First-principles data

## D022 Al3Hf(112) with one adsorbed Cl atom per cell, 116 Å² surface cell
r²SCAN results
mean Hf-Cl bond length between added atoms and the substrate: 2.35 Å